DFT results

* GeRu8Si7 (#123), neutral silicon vacancy (site 3 of 5), 32-atom supercell: r2SCAN DOS near E_F (about ±0.4 eV) 0.236 states/eV per atom
* L12 Ni3Sn (Pm-3m), Ir substituting for Ni, 4.17% Ir: HSE06 DOS near E_F (about ±0.4 eV) 0.526 states/eV per atom
* S4Zr5 (#87): AM05 DOS near E_F (about ±0.4 eV) 0.662 states/eV per atom
* tantalum disilicide (TaSi2) (#151), tungsten replacing tantalum, 1 of 9 replaced: vdW-DF3-opt1 DOS near E_F (about ±0.4 eV) 0.297 states/eV per atom